DFT results

## pyrochlore Hg$_2$Mn$_2$SF$_6$
PBEsol+U results
remark: has imaginary modes; without LO-TO splitting
highest-frequency Γ mode without LO–TO splitting: 426 cm^-1

## Na4TiO4 in P-1
r²SCAN results
remark: without LO-TO splitting
highest-frequency Γ mode without LO–TO splitting: 768 cm^-1